- Ti<sub>3</sub>MoC<sub>4</sub> (R-3m, #166): DFT-r2SCAN magnetic moment per atom 0.00 Bohr magnetons per atom
- tetragonal BiOI (P4/nmm, #129): rev-vdW-DF2 magnetic moment per atom 0.00 Bohr magnetons per atom
- Cu<sub>2</sub>HgSiTe<sub>3</sub>S (Cm, #8): DFT-HSE06 magnetic moment per atom 0.00 Bohr magnetons per atom
- Ca2GeV2O8 (C2/m): r²SCAN+U (remark: the magnetic order is undecided) magnetic moment per atom 0.15 Bohr magnetons per atom
- AuScS<sub>2</sub> (P6<sub>3</sub>/mmc, #194): r²SCAN+rVV10 magnetic moment per atom 0.00 Bohr magnetons per atom
- Tc2N (P63/mmc): r²SCAN+rVV10 magnetic moment per atom 0.00 Bohr magnetons per atom
- PbPtSe (Pca21): vdW-DF3-opt2 magnetic moment per atom 0.00 Bohr magnetons per atom
- Sr<sub>2</sub>V<sub>3</sub>O<sub>9</sub> (Cc, #9): DFT-r2SCAN magnetic moment per atom 0.00 Bohr magnetons per atom
- La<sub>2</sub>Ni<sub>3</sub>Ga (P6<sub>3</sub>/mmc, #194): DFT-PBEsol magnetic moment per atom 0.00 Bohr magnetons per atom
- BiIn3Te2 (I4/mmm): r²SCAN+rVV10 magnetic moment per atom 0.00 Bohr magnetons per atom
- Rh<sub>4</sub>Zn<sub>3</sub>As (Im-3m, #229): DFT-r2SCAN magnetic moment per atom 0.00 Bohr magnetons per atom
- Ho3GaTe2 (C2/m): r²SCAN+rVV10 (remark: 4f moments left out) magnetic moment per atom 0.00 Bohr magnetons per atom